Computed values

r2SCAN meta-GGA run on rhombohedral BaAgZnIn (R3m) finished: ρ_calc = 6.221 g cm⁻³, avg. NN distance r_NN = 2.947 Å, cell parameter a = 4.650 Å, lattice parameter c = 18.19 Å, mean Ag-site bond distance (CN = 6) = 2.795 Å